Computed values

Calculations on Ti$_{4}$AgInN$_{2}$ (titanium silver indium nitride) (space group P$\bar{6}$m2) with r2SCAN meta-GGA yield a ρ of 6.590 g cm⁻³, an average distance from each atom to its closest neighbor of 2.296 angstrom, an a-axis lattice constant of 3.039 angstrom, a unit-cell edge length c of 13.93 angstrom and an Ag-site bond length averaged over the 12 nearest neighbours of 2.979 angstrom.
With AM05, we obtain for AgInSb (silver indium antimonide) (space group P4/nmm) a V/N of 24.7 Å^3/atom.
Calculations on LiTiRuAs (lithium titanium ruthenium arsenide) (space group F$\bar{4}$3m) with RPA@r2SCAN yield an E$_{form}$ of -0.62 eV/atom.
With r2SCAN+SOC, we obtain for Nb$_{4}$Rh$_{4}$Sn$_{3}$Sb (niobium rhodium tin antimonide) (space group P$\bar{4}$3m) a V/N of 19.6 Å^3/atom.
Calculations on Sc6Sn2SiTe3 (space group C2/m) (at 1.5 GPa) with AM05 yield a density of electronic states g(E) within roughly 0.4 eV on either side of the Fermi level of 0.341 states/eV per atom.
With GGA-PBEsol, we obtain for PbHgS$_{2}$ (lead mercury sulfide) (space group Pmc2$_{1}$) a calculated band gap E$_{g}$ of 0.93 eV.
With HSE12s, we obtain for YCo2P2 (space group I4/mmm) a calculated band gap E$_{g}$ of 0.00 eV.
With r2SCAN meta-GGA, we obtain for Al2 As1 Ga2 N3 (space group P3m1) (P = 5 GPa) a lowest zone-center optical phonon frequency (negative if imaginary) of 49.74 cm-1.